Task: estimate the r2SCAN+rVV10 with HSE06 band edges result for As on W's site in 2H-WSe2 [P63/mmc] (remark: further charges may be stable).
Answer: (0/1-) charge transition level above the VBM 0.53 eV and (0/1-) charge transition level below the CBM 0.98 eV